- trigonal Sc₄Sn₂CN (P-3m1, #164): r²SCAN unscreened plasma energy of free electrons 4.26 eV, least unscreened plasma energy over polarisations 1.27 eV, lowest plasmon 6.66 eV, plasmonic quality −ε1/ε2 at 633 nm 0.08, sunlight absorbed by an opaque piece 46 %, daylight through a 10 nm film 32 %
- monoclinic Cs₄Zr₃Se₁₄ (C2/c, #15): r2SCAN+rVV10 calculated band gap 1.74 eV
- tetragonal La₄Si₂O₇Se₃ (I4₁/amd, #141): HSE calculated least direct gap 3.37 eV, calculated band gap with spin-orbit coupling 3.31 eV
- monoclinic C₁₁H₉BrN₄S (Pc, #7): r2SCAN+rVV10 electron mass (at 28° from [101]) 4.2 m_e, electron mass (at 22° from [10−1]) 9.7 m_e, electron mass (along b) 25 m_e
- Ca8RhAu2 (C2/m): r²SCAN interband ε2 (3 eV) 3.4, interband ε2 (5 eV) 3.3
- hexagonal NbRuAs (P-62m, #189): r²SCAN field gradient Vzz (Nb) -5.97 ×10²¹ V/m², field gradient's asymmetry (Nb) 0.28, quadrupole coupling size (Nb) 46.2 MHz, highest NQR line (Nb) 7.65 MHz, field gradient Vzz (Ru) 3.86 ×10²¹ V/m², field gradient's asymmetry (Ru) 0.10
- Remeika phase Sm₃Rh₄Sn₁₃: r²SCAN electrons per atom (filled shells, Sn 5p) 2.5, band centre from the Fermi level (filled shells, Sn 5p) -3.30 eV
- tetragonal LaCuPF (P4/nmm, #129): r²SCAN field gradient Vzz (La) 2.15 ×10²¹ V/m², field gradient's asymmetry (La) 0.00, quadrupole coupling size (La) 10.7 MHz, highest NQR line (La) 2.30 MHz, field gradient Vzz (Cu) 0.25 ×10²¹ V/m², field gradient's asymmetry (Cu) 0.00
- tetragonal In₂Se₃ (indium sesquiselenide) (I4₁/amd, #141): r2SCAN+rVV10 nearest neighbours (In–Se) 2.60 Å
- monoclinic K₅Mo₄O₁₄F (C2/c, #15): HSE calculated band gap 5.27 eV
- tetragonal SrY₄Ag₅ (P4/mmm, #123): r²SCAN mean Bader basin volume (Sr) 21.1 Å³, mean Bader basin volume (Y) 17.3 Å³, mean Bader basin volume (Ag) 31.6 Å³
- orthorhombic CaNi₂Al₅ (Immm, #71): r²SCAN interband ε2 (3 eV) 18, interband ε2 (5 eV) 6.6
- monoclinic Th(NO₃)₂(OH)₂·2H₂O (C2/c, #15): r2SCAN+rVV10 shifted to the HSE06 gap onset of direct absorption at 1 per μm 5.71 eV, calculated onset above band gap 0.18 eV, onset of direct absorption at 10 per μm 6.14 eV, direct absorption at 589 nm 0.00 per μm, efficiency of an ideal solar cell 0.5 μm thick by direct absorption 0.0 %
- monoclinic Pd₅As (C2/m, #12): r²SCAN calculated band gap 0.00 eV [experimental value: Pd5As (complex): band gap 0 eV (a metal, no gap)]
- orthorhombic La₂ScNiRh₂Sn₃ (Amm2, #38): r²SCAN quadrupole coupling size (Sc) 7.85 MHz, highest NQR line (Sc) 1.66 MHz, field gradient Vzz (Ni) 2.01 ×10²¹ V/m², field gradient's asymmetry (Ni) 0.33, quadrupole coupling size (Ni) 7.86 MHz, highest NQR line (Ni) 4.00 MHz
- triclinic C₂₂H₂₀N₂O₁₈U₂ (P-1, #2): r2SCAN+rVV10 formation energy -0.83 eV/atom